Calculated properties

| Compound | Space group | Case | Theory | Calculated band gap [eV] | measured |
|---|---|---|---|---|---|
| orthorhombic tridymite (SiO₂) | #20 | +2% biaxial strain in the (001) plane | HSE06 | 7.22 | unstrained SiO2 (quartz, P3121): band gap 9.0 eV (approximate) |
| GeSi₁₅ | #156 | +2.4% shear strain between [0001] and [11-20] | HSE06@PBE | 0.89 | - |